Formula, Space group, System, Theory, Remark, Result
Si-Si bond oxidation by H₂O₂ in water (silicon cluster model Si(OH)₃-SiH₂OH), -, "+3 explicit H₂O, c(etchant) = 1 mol/L, stepwise oxidation, alternative to the most favorable path found", ωB97M-V/C-PCM//B3LYP-D4, this method missed its lab check, Gibbs energy barrier at 25 °C (largest rise from the reactants or any minimum reached first) 99.9 kJ/mol
"amorphous mixed oxide of indium, gallium and zinc in the atomic proportions 4:1:1", -, "In atom (neighbours O at 2.04, 2.06, 2.20, 2.25, 2.43 and 2.45 Å; nearest metal Zn at 2.94 Å; 5.48 Å from the defect) at an O vacancy with one H 4.0 Å away (charge 0; as H on metal; the missing O was bonded to 3 In and 1 Ga; the metals nearest to the vacant site are In at 1.8 Å, In at 1.9 Å, In at 2.5 Å, In at 3.3 Å and In at 3.4 Å)", r²SCAN, not checked against measurements; a learned potential made the glass; it may ionize in a larger cell; this method's Ga and In couplings were 30 to 70% too small in two measured radicals; the isotropic part lacks core polarization; this form is never the stable one in HSE06, isotropic ¹¹⁵In hyperfine coupling 58.5 MHz; principal ¹¹⁵In hyperfine value (smallest in size) 56.7 MHz; principal ¹¹⁵In hyperfine value (middle in size) 57.1 MHz; principal ¹¹⁵In hyperfine value (largest in size) 61.7 MHz
the aqueous cleavage of the Al-N bond of AlCl2(H2O)-NHAl(OH)2(H2O) (a cluster model of AlN) by F⁻, -, "3 further explicit waters, etchant at 1 mol/L, a path on which the metal first binds the new group", ωB97M-V/SMD//B3LYP-D4, "this method missed its lab check; includes the metal's uptake of water; the metal may hold too few waters; forms with a further bridge, which can be much lower, were left out", electronic energy of the reactant complex relative to the separated reactants -114.4 kJ/mol; electronic energy of the first transition state relative to the separated reactants (Al-F forms and 2 H transfers) -62.7 kJ/mol; electronic energy of the intermediate relative to the separated reactants (with the bond whole and a new group other than water on the metal) -140.4 kJ/mol; electronic energy of the second transition state relative to the separated reactants (Al-N breaks) -67.8 kJ/mol; electronic energy of the product complex relative to the separated reactants -153.2 kJ/mol
an O vacancy near the interface of ZrO2/SiO2 on Si(001), -, "2.7 Å into the amorphous SiO2 from interface 3, the second interface of SiO2 with ZrO2, at a site bonded to 1 Si + 1 Zr", TASK, one site in one model; shallow levels aren't counted; includes a wider rearrangement of the stack, stable charge with the Fermi level at the VBM of Si 2 e; stable charge with the Fermi level at the CBM of Si 0.00 e
clean Nb(110), -, "ordered monolayer of the thiol C12H26S (R-SH → RS* + ½ H2, R = dodecyl), surface density 3.72 molecules per nm², 2 in each cell", rev-vdW-DF2, -, number of gauche bonds in the tails 0 per cell; mean number of bonds to the surface 4 per molecule; mean bond length from the molecule's S to the surface's Nb 2.60 Å
bixbyite In2O3, Ia-3, "Ag on In's site, on the In site with 6 O neighbours at a mean 2.19 Å, net spin 0 μB at charge 0 and 1 μB at charge -1", r²SCAN, the host also self-traps holes; such energies were too low in their lab check, vertical emission energy if radiative (hole capture at charge -1) 0.69 eV
ruthenium aluminide (RuAl), Pm3̄m, "Sb diffusion by exchange with a vacancy, on the Al sublattice, in a pair with one Al vacancy", PBEsol on r²SCAN geometries, the same calculation in r2SCAN missed its lab check; a structure wasn't relaxed in its final electronic state; the vacancy wasn't relaxed in its final electronic state, activation energy of diffusion at a fixed vacancy concentration 3.15 eV
Cl solute atom at the [11̄0]-axis Σ3 symmetric tilt CSL boundary on the (111) plane of bcc W, -, "substituted for the most compressed W atom, one solute atom per 0.70 nm² of grain boundary", r²SCAN, this method missed its lab check, segregation energy from a substitutional site in bulk W (negative if bound) -2.07 eV
palladium silicide (Pd₂Si), P6̄2m, "Fe₂P-type phase, under pure shear stress on (011̄0) along [0001]", r²SCAN, past the first instability in r2SCAN, distance between the Pd-Pd neighbours that the load stretches most (at 18.4% shear strain) 3.458 Å; distance between the Pd-Pd neighbours that the load stretches most (at 19.2% shear strain) 3.618 Å; distance between the Pd-Pd neighbours that the load stretches most (at 21% shear strain) 3.836 Å
"indium gallium oxide (amorphous, 1 In per 5 Ga)", -, "Ga atom (bonded to 4 O; to 5 O without the defect; 2.20 Å from the defect) at an O vacancy holding one H (charge +1; as H on metal; the missing O was bonded to 4 Ga; nearest metals Ga at 1.9 Å, Ga at 2.2 Å, Ga at 2.3 Å, Ga at 2.5 Å and Ga at 3.3 Å)", HSE06 on r²SCAN geometries, such values missed their lab check; a learned potential made the glass, quadrupole coupling C_Q of ⁷¹Ga 16.7 MHz
"HfO₂(1̄11) (monoclinic, hydroxylated, 2.3 terminal OH + 2.3 bridging OH + 2.3 H₂O per nm²)", -, "C atom (bonded to H and 2 O) of intact adsorbed HCOOH, surface concentration Γ = 0.76 nm⁻²", PBEsol ΔSCF on r²SCAN+rVV10 geometries, "not checked against measurements; at best metastable, as a reacted form is lower; less sure, as electrons probably drifted into a level that the hole pulls down", core-level C 1s binding-energy shift (relative to C bonded to H and 2 O in gaseous HCOOH) -1.77 eV
diamond-cubic Ge, Fd-3m, "N on Ge's site next to Sb on Ge's site, at the measured lattice, charge 0", r²SCAN, such values missed their lab check; one k-point can split like atoms by about 0.3 eV, initial-state Ge 2p binding-energy shift from the perfect crystal (mean over 3 atoms 2.5 Å from the defect's centre) 0.46 eV; initial-state Ge 2p binding-energy shift from the perfect crystal (mean over 3 atoms 3.6 Å from the defect's centre) -0.05 eV; initial-state Ge 2p binding-energy shift from the perfect crystal (mean over 6 atoms 3.9 Å from the defect's centre) 0.13 eV; initial-state Ge 2p binding-energy shift from the perfect crystal (mean over 3 atoms 4.6 Å from the defect's centre) -0.13 eV